Computed values

ωB97M-V//r2SCAN+rVV10 run on methyl-functionalized amorphous SiO₂ (model of SiOCH) with 2.8 Si-CH₃/nm² and 1.4 OH/nm², reaction [C5H8O2]H* + RuO4 → [C5H8O2]ORuO2(OH)* at a full inhibitor layer of pivalic acid (bound by tBuCOOH + OH* → C5H9O2* + H2O; 0.7 per nm²), simulation cell cross-section 1.45 nm² (remark: not checked against measurements; its electronic state is in doubt; one patch of a glass that a learned potential made; the slab may have a lower form) finished: transition-state energy relative to the separated reactants = 0.59 eV, ETS − EIS, with the adsorbed state as initial state (IS) = 1.19 eV